{"compound": "beta-V₂O₅", "system": "aluminum interstitial (Alᵢ)", "method": "the study of a defect in HSE06 (on r²SCAN+rVV10's structures)", "defect's deepest level by HSE06, from the nearer band edge [eV]": 0.76}